{"formula": "InAgRb2Cl6 double perovskite", "xc": "GGA-PBE", "atomic volume [A^3/atom]": 29.3}
{"formula": "(001) rock salt silver(I) chloride surface", "case": "thickness t = 5.4 Å", "xc": "DFT-LDA", "ionization potential [eV]": 6.09, "measured": "AgCl (Fm-3m): ionisation energy 6 eV (photoemission threshold)"}
{"formula": "hexagonal gallium(II) telluride", "case": "2D sheet, thickness of 3 layers", "xc": "DFT-LDA", "EA [eV]": 4.39}
{"formula": "m-hafnia", "xc": "GGA-PBEsol", "calculated energy gap [eV]": 3.90, "measured": "band gap 6.0 eV (monoclinic, approximate)"}
{"formula": "Th3Na", "sg": "Pm-3m", "case": "neutral interstitial Th, 32-atom supercell", "xc": "r²SCAN", "DOS within ~0.4 eV of E_F [states/eV per atom]": 1.316}
{"formula": "TiHf2S6", "sg": "C2/m", "xc": "GLLB-SC", "hole eff. mass (directional harmonic avg.) [m_e]": 0.766}
{"formula": "cerium monotelluride (CeTe)", "case": "thin (110)-oriented layer, around 8 angstroms thick, outermost cerium swapped out for bismuth", "xc": "GGA-PBEsol", "net magnetization [Bohr magnetons per atom]": 0.09}
{"formula": "AlGaP2", "sg": "P-4m2", "xc": "r²SCAN", "elastic stiffness coefficient c44 [GPa]": 69.22, "Poisson's ratio (Hill)": 0.246, "longitudinal sound speed in the polycrystalline material [km s⁻¹]": 7.079, "polycrystalline shear wave velocity [km s⁻¹]": 4.106, "Debye temperature (elastic) [K]": 496.3}
{"formula": "P2SeS2", "sg": "Cm", "xc": "PBEsol+D3(BJ)", "calculated energy gap [eV]": 0.00}
{"formula": "(11-20) Al3CuNi surface", "sg": "P-3m1", "case": "thickness t = 8.1 Å", "xc": "GGA-PBEsol", "remark": "doubtful", "DOS within ~0.2 eV of E_F [states/eV per atom]": 0.376}
{"formula": "HfTiN2", "sg": "P-6m2", "case": "(11-20) surface, 9.1 Å film", "xc": "RPBE", "DOS within ~0.2 eV of E_F [states/eV per atom]": 0.591}
{"formula": "Mn2Mg3O5", "sg": "C2/m", "case": "neutral Mn antisite on the Mg site (site 1 of 2), 30-atom supercell", "xc": "GGA-PBEsol", "remark": "not the ground state", "mean radial shift ⟨Δr⟩ of the defect's first neighbours (negative if inward) [angstrom]": 0.050, "maximum displacement of a host atom from its unrelaxed position [angstrom]": 0.066}
{"formula": "L11 PtCo", "sg": "R-3m", "case": "(11-20) surface, 6.8 Å film", "xc": "MEAM (force field)", "specific surface energy [J m-2]": 2.30}
{"formula": "In2CS", "sg": "P3m1", "case": "Ti on the In site (4-fold site), ε_biaxial = +1%, strain plane (0001) in the ordered-cell basis, doping level 1/18", "xc": "GGA-PBEsol", "substitutional energy [eV]": -0.96}
{"formula": "tetragonal sodium tetrahydroborate", "sg": "P4_2/nmc", "case": "neutral Na vacancy, 24-atom supercell", "xc": "GGA-PBEsol", "mean radial shift ⟨Δr⟩ of the defect's first neighbours (negative if inward) [angstrom]": 0.050, "maximum displacement of a host atom from its unrelaxed position [angstrom]": 0.819}
{"formula": "Al2CTe", "sg": "R3m", "case": "(11-20) surface, 9.1 Å film", "xc": "WC", "ionization potential [eV]": 4.28}